DFT results

Crystal & Space group & Method & Result \\
\hline
MnTi2O6 & Fddd, no. 70 & r2SCAN+U & maximum local magnetic moment 2.58 Bohr magnetons; μ_0M_s 0.00 T; E(lowest non-FM order) − E(FM) -4 meV per magnetic atom \\
CaRhIn2 & Cmcm, no. 63 & r2SCAN & V/N 22 A^3/atom \\
pyrochlore Tl2Rh2O7(1 1 1) & - & r2SCAN & E_surf 1.1 J/m² \\
HgInPSe & R3m, no. 160 & r2SCAN+rVV10 & B_0 62 GPa \\